Simulation summary

Calculations on Mg2Y3Zn (space group P-3m1) with r2SCAN yield a phonon-limited resistivity at 300 K of 52 μΩ cm.